First-principles data

formula  system  theory  remark  energy of the transition state relative to the gas-phase reactant [eV]
the reaction HCHO* → CH2* + O* on Mo(110) precovered with 8.9 Cl per nm²  1.12 nm² cell  RPBE//rev-vdW-DF2  the layer rearranges into a higher form than its reference, and a lower one may exist; any barrier to entering the layer is left out  1.18